Q: What does PBE+D3(BJ) give for the (0001) surface plane of low quartz (silica) (9.1 Å thick layer)?
A: The E_vac − E_VBM is 8.37 eV.
When SiO2 (amorphous) is measured, the ionisation energy is 9.4 eV.

Q: What does AM05 give for the (112̄0) surface plane of TiSi₃C₄ [#156] (7.8 Å thick layer)?
A: The E_vac − E_VBM is 4.45 eV.

Task: estimate the r²SCAN result for a freestanding sheet of WSTe [#160] (2-layer slab) (remark: doubtful).
Answer: E_vac − E_VBM 5.88 eV

Task: estimate the PBE result for a freestanding sheet of ordered InS₀.₅Se₀.₅ (remark: doubtful).
Answer: E_vac − E_VBM 6.23 eV

Task: estimate the PBE+D3(BJ) result for the (11-20) surface of InBP2 [R3m] (7.3 Å film).
Answer: E_vac − E_VBM 4.99 eV

Q: What does PBEsol give for the (001) surface plane of rock salt sodium bromide [#225] (5.9 Å thick layer)?
A: The E_vac − E_VBM is 6.53 eV.

Q: What does HSE06@PBE give for the (010) surface plane of ordered SnS₀.₅Te₀.₅ [#8] (8.5 Å thick layer)?
A: The E_vac − E_VBM is 4.70 eV.

Q: What does PBEsol give for the (110) surface plane of Ga₄GeS₈ [#12] (7.0 Å thick layer) (remark: doubtful: the cells may differ in a second way, such as a distortion that only some of them made, so their differences needn't come from the stated change)?
A: The E_vac − E_VBM is 6.44 eV.

Q: What does PBEsol give for a sheet of GaSe?
A: The E_vac − E_VBM is 5.87 eV.

Task: estimate the PBE result for the (100) surface plane of ordered Sn₀.₅Ge₀.₅O₂ [#113] (4.6 Å thick layer).
Answer: E_vac − E_VBM 8.38 eV

Task: estimate the HSE06@PBE result for a freestanding sheet of Si₂CO₂ [#119] (2-layer slab).
Answer: E_vac − E_VBM 7.93 eV

Task: estimate the HSE06@PBE result for the (001) surface plane of magnesium oxide (8.3 Å thick layer).
Answer: E_vac − E_VBM 6.48 eV
Measurements on MgO (Fm-3m) find an ionisation energy of 9.1 eV (UPS).

Task: estimate the PBEsol result for the (100) surface plane of mercuric sulfate [#31] (6.6 Å thick layer).
Answer: E_vac − E_VBM 7.51 eV

Task: estimate the HSE06@PBE result for the (010) surface plane of CdAs [#61] (7.8 Å thick layer).
Answer: E_vac − E_VBM 4.91 eV

Task: estimate the rev-vdW-DF2 result for a freestanding sheet of lead iodide [#64] (1L).
Answer: E_vac − E_VBM 6.51 eV

Task: estimate the PBEsol result for the (110) surface plane of ordered Mg₀.₅Cd₀.₅S [#123] (15.9 Å thick layer).
Answer: E_vac − E_VBM 4.86 eV

Task: estimate the SCAN result for a neutral Sb-on-Bi antisite defect in a sheet of BiSbSeTe₂ (simulation box of 35 atoms).
Answer: E_vac − E_VBM 5.35 eV

Task: estimate the optB88-vdW result for the (001) surface plane of KVSe₂ [#15] (7.8 Å thick layer).
Answer: E_vac − E_VBM 4.30 eV

Task: estimate the LDA result for a freestanding sheet of WSSe [#160] (3-layer slab) (remark: doubtful).
Answer: E_vac − E_VBM 4.13 eV

Q: What does PBE give for the (101̄0) surface plane of gallium nitride (8.4 Å thick layer)?
A: The E_vac − E_VBM is 5.65 eV.
When GaN (P63mc) is measured, the ionisation energy is 7.5 eV (p-type; sum of electron affinity and band gap).

Task: estimate the revPBE result for the (112̄0) surface plane of ordered Sc₀.₅Al₀.₅N [#156] (5.0 Å thick layer).
Answer: E_vac − E_VBM 4.15 eV

Task: estimate the PBE+D3(BJ) result for the (101̄0) surface plane of Na₂LiGa₃S₃Se₃ [#157] (5.6 Å thick layer) (remark: doubtful: the cells may differ in a second way, such as a distortion that only some of them made, so their differences needn't come from the stated change).
Answer: E_vac − E_VBM 5.36 eV

Q: What does PBE give for a sheet of Hf2Zr2Se5S3?
A: The E_vac − E_VBM is 5.64 eV.

Q: What does PBE give for the (101̄0) surface plane of ordered Hf₀.₅Zr₀.₅C [#166] (3.8 Å thick layer)?
A: The E_vac − E_VBM is 3.66 eV.